DFT results

trigonal S2Ti [P-3m1, no. 164], biaxially strained by +3% in the (0001) plane, cell otherwise fixed / r2SCAN+rVV10 (remark: doubtful) / D(E) averaged from about 0.2 eV below to about 0.2 eV above EF 0.068 states/eV per atom
tetragonal CuInO2 [P4mm, no. 99] / TPSS / D(E) averaged from about 0.2 eV below to about 0.2 eV above EF 0.366 states/eV per atom / mean Fermi speed 4.949 10⁵ m/s